Computed values

At the r²SCAN level, Cu8Si [I4/mmm] shows an a-axis resistivity at 300 K of 5.4 μΩ·cm and an electrical resistivity along the c axis at 300 K of 4.2 μΩ·cm.

According to r²SCAN, CoGa5Y [P4/mmm] has an a-axis resistivity at 300 K of 12 μΩ·cm and an electrical resistivity along the c axis at 300 K of 25 μΩ·cm.

According to r²SCAN, HoPtSi [Pnma] has an a-axis resistivity at 300 K of 49 μΩ·cm, a b-axis resistivity at 300 K of 22 μΩ·cm and an electrical resistivity along the c axis at 300 K of 37 μΩ·cm.

At the PBEsol + SOC level, Ca2Pt2Cd [Immm] shows an a-axis resistivity at 300 K of 9.5 μΩ·cm, a b-axis resistivity at 300 K of 14 μΩ·cm and an electrical resistivity along the c axis at 300 K of 15 μΩ·cm.

According to PBEsol + SOC, HfCuSiAs [P4/nmm] has an a-axis resistivity at 300 K of 14 μΩ·cm and an electrical resistivity along the c axis at 300 K of 52 μΩ·cm.

At the PBEsol + SOC level, CrB-type CoTh shows an a-axis resistivity at 300 K of 15 μΩ·cm, a b-axis resistivity at 300 K of 33 μΩ·cm and an electrical resistivity along the c axis at 300 K of 15 μΩ·cm.

At the r²SCAN level, AlSiSr [P-6m2] shows an a-axis resistivity at 300 K of 40 μΩ·cm and an electrical resistivity along the c axis at 300 K of 110 μΩ·cm.

At the r²SCAN level, Al4Ta2Zr [I4/mmm] shows an a-axis resistivity at 300 K of 40 μΩ·cm and an electrical resistivity along the c axis at 300 K of 33 μΩ·cm.

According to r²SCAN, IrNdSi3 [I4mm] has an a-axis resistivity at 300 K of 27 μΩ·cm and an electrical resistivity along the c axis at 300 K of 28 μΩ·cm.

According to r²SCAN, AgSnTm [P63mc] has an a-axis resistivity at 300 K of 22 μΩ·cm and an electrical resistivity along the c axis at 300 K of 63 μΩ·cm.

According to PBEsol + SOC, Pt5AlP [P4/mmm] has an a-axis resistivity at 300 K of 27 μΩ·cm and an electrical resistivity along the c axis at 300 K of 16 μΩ·cm.

According to r²SCAN, COTi4 [I41md] has an a-axis resistivity at 300 K of 54 μΩ·cm and an electrical resistivity along the c axis at 300 K of 23 μΩ·cm.

At the r²SCAN level, BaGa2Ge2Sr [P63/mmc] shows an a-axis resistivity at 300 K of 130 μΩ·cm and an electrical resistivity along the c axis at 300 K of 140 μΩ·cm.

At the PBEsol + SOC level, CuHfSn [P63mc] shows an a-axis resistivity at 300 K of 70 μΩ·cm and an electrical resistivity along the c axis at 300 K of 19 μΩ·cm.

Experimentally, KC8 (Fddd) has a resistivity of 9.09 μΩ cm (in the basal plane, 300 K, stage 1) and a resistivity of 515 μΩ cm (along c, conductivity, first-stage graphite intercalation compound). According to r²SCAN, KC8 [Fddd] has an a-axis resistivity at 300 K of 7.1 μΩ·cm, a b-axis resistivity at 300 K of 7.2 μΩ·cm and an electrical resistivity along the c axis at 300 K of 240 μΩ·cm.

According to GGA-PBEsol, Ge2Mn3Sn [P6/mmm] has an a-axis resistivity at 300 K of 150 μΩ·cm and an electrical resistivity along the c axis at 300 K of 28 μΩ·cm.